Computed values

Crystal & Symmetry & Functional & Atomic volume [Å³/atom] \\
\hline
titanium tungsten chromium carbide (TiWCrC3) & No. 156 & GGA-PBEsol & 9.5 \\
GeNb3C3Sn & No. 25 & r2SCAN+rVV10 & 16.8 \\